Calculated properties

formula	space group	case	theory	remark	result
VPd<sub>2</sub>Al	Fm-3m	-	BLYP	not the ground state; doubtful: it includes the strain energy of another functional's geometry	formation energy -0.4 eV/atom
Cs2Na2SIBr	I4mm	-	DFT (PBEsol)	doubtful	hole mass (harmonic mean over directions) 2.209 m_e
LaHS2	P21/m	-2% uniaxial strain along [100]	PET-MAD-S 1.6 (machine-learned potential)	-	energy relative to the unstrained cell 1.575 meV/atom; uniaxial stress, positive in tension -1.141 GPa
Zr<sub>4</sub>GeSi	I422	biaxially strained by -4.5% in the (100) plane	HISS	-	lowest optical phonon at the zone centre (negative if imaginary) 141.4 cm⁻¹